First-principles data

Task: estimate the PET-OMat-S (machine-learned potential) result for CuAu-ordered Ga₀.₅Al₀.₅As.
Answer: average volume per atom 23.7 Å^3/atom

Task: estimate the DFT-PBEsol result for WVC₂ in Pmm2 (+3% biaxial strain in the (001) plane).
Answer: maximum distance from C to its first-shell neighbors 2.200 angstrom and strain component in the direction normal to (001) -2.152 %

Task: estimate the DFT-PBEsol result for ordered Sn₀.₇₅Si₀.₂₅O₂ in P2/m.
Answer: directionally averaged hole effective mass (harmonic mean) 1.574 mₑ

Q: What does PET-OMAD-S (machine-learned potential) give for ordered Sn₀.₇₅Ge₀.₂₅O₂ in Cmmm (+1% uniaxial strain along [010])?
A: The average volume per atom is 11.6 Å^3/atom.

Q: What does DFT (LDA) give for ordered GeS₀.₇₅Se₁.₂₅ in C2 (-1% biaxial strain in the (001) plane) (remark: doubtful)?
A: The directionally averaged hole effective mass (harmonic mean) is 0.397 mₑ.

Task: estimate the PBE+D3 result for AgInTe₂ in R3m (+1.6% biaxial strain in the (11-20) plane).
Answer: density of electronic states g(E) within roughly 0.2 eV on either side of the Fermi level 0.186 states/eV per atom, average band velocity magnitude at E_F 3.391 10⁵ m/s, strain energy 2.493 meV per atom and mean in-plane stress (negative in compression) 0.755 GPa

Task: estimate the DFT-r2SCAN result for MnRhIn2 in Fm-3m (at 3 GPa).
Answer: magnetic moment per atom 1.09 μB per atom

Q: What does DFT (LDA) give for ZrTiN₂Br₂ in Pmm2 (remark: doubtful)?
A: The m_e* is 0.37 mₑ.

Q: What does DFT-PBEsol give for Lu2YSc3O9 in P3m1 (-3% biaxial strain in the (0001) plane)?
A: The theoretical minimum direct energy gap is 4.002 eV.

Task: estimate the SevenNet-l3i5 (machine-learned potential) result for Ca₂ZrSnO₆ in Amm2 (remark: without LO-TO splitting).
Answer: top zone-centre optical mode 775 cm-1

Q: What does TPSS give for TiPt₂PdSi₄ in Pm (-4.5% biaxial strain in the (001) plane)?
A: The theoretical band-gap energy is 0.00 eV.

Q: What does rSCAN give for CuZnSTe in R3m?
A: The density of electronic states g(E) within roughly 0.2 eV on either side of the Fermi level is 0.387 states/eV per atom and the average band velocity magnitude at E_F is 4.786 10⁵ m/s.

Q: What does DFT-r2SCAN give for Li₂GeMoS₆ in R-3?
A: The ρ is 3.496 g/cm3, the mean NN distance is 2.393 angstrom, the unit-cell edge length a is 6.154 angstrom, the c is 16.29 angstrom and the mean bond length between the S site and its 3 nearest neighbours is 2.404 angstrom.

Q: What does HSE06@PBE give for a free-standing 2D crystal of Y₂Se₃?
A: The VBM depth below vacuum is 7.21 eV.

Q: What does DFT-r2SCAN give for PtNi3Ge4 in P4/mmm?
A: The theoretical band-gap energy is 0.00 eV.

Q: What does DFT-PBE give for HfZr₂TiO₈ in Cmm2 (+1.6% biaxial strain in the (001) plane)?
A: The theoretical band-gap energy is 2.55 eV.

Task: estimate the PBEsol0 result for ordered Mg₀.₄Hg₀.₆O in Imm2.
Answer: theoretical band-gap energy 1.41 eV

Task: estimate the PET-MAD-S 1.6 (machine-learned potential) result for ordered SnS₀.₅Te₀.₅ in Pmmn.
Answer: average volume per atom 29.4 Å^3/atom

Task: estimate the DFT-PBEsol result for ordered Sn₀.₅Si₀.₅O₂ in P321.
Answer: m_e* 0.50 mₑ

Q: What does DFT-r2SCAN give for VMo3N4 in P-3m1?
A: The unit-cell edge length a is 2.835 angstrom, the c is 11.15 angstrom, the ρ is 8.446 g/cm3, the mean NN distance is 2.135 angstrom, the minimum distance from V to its nearest neighbors is 2.104 angstrom and the maximum distance from V to its first-shell neighbors is 2.104 angstrom.

Task: estimate the PET-MAD-S 1.6 (machine-learned potential) result for TaO₂F in P4₂/mmc (-1.6% biaxial strain in the (100) plane).
Answer: average volume per atom 14.5 Å^3/atom

Q: What does DFT-r2SCAN give for Si₂GeO₆ in C222 (-2% biaxial strain in the (010) plane)?
A: The average volume per atom is 14.3 Å^3/atom.

Q: What does DFT-PBEsol give for PdP2 in C2/c (+1.5% biaxial strain in the (001) plane) (remark: doubtful: the gap is so narrow that the bands may be inverted)?
A: The directionally averaged hole effective mass (harmonic mean) is 0.758 mₑ.

Task: estimate the revPBE+D3(BJ) result for alpha-BeO (+2.4% biaxial strain in the (10-10) plane) (remark: doubtful; without LO-TO splitting).
Answer: top zone-centre optical mode 1006 cm-1
In experiments on unstrained BeO (bromellite, P63mc), the highest zone-centre phonon is 1097 cm⁻¹ (Raman).